First-principles data

Tl2NiCrCl6 in P4/mmm by r2SCAN+U → net magnetic moment μ 0.20 μ_B/atom
Pd3SeS5 in P21 by r2SCAN+rVV10 → net magnetic moment μ 0.00 μ_B/atom